Computed values

SevenNet-l3i5 (machine-learned potential) gives V6MnCo (Pm-3) a longitudinal speed of sound in a polycrystal of 6.711 km/s, a transverse speed of sound in a polycrystal of 3.140 km/s and an elastic Debye temperature of 452.3 K.